Compound  Symmetry  Method  Result  measured
SrHgSbH  P-3m1  PBEsol  average volume per atom 23.1 Å^3/atom  -
tetragonal LaPO4  I4_1/a  r2SCAN  crystallographic density Dx 5.23 g/cc; cohesive energy (E_coh) 6.35 eV/atom  LaPO4 (monazite, P21/c): density 5.08 g/cm³ (calculated from cell)